Simulation summary

With DD-PBE0 on HSE06 geometries, we obtain for Tc on Si's site in diamond cubic Si (Fd-3m) (charge 0, spin 1/2, about D2d symmetry, nucleus: Tc with 4 Si at 2.37 Å, part of the defect and with the most spin) (remark: not checked against measurements) a quadrupole coupling eQVzz/h of ⁹⁹Tc of -31.3 MHz.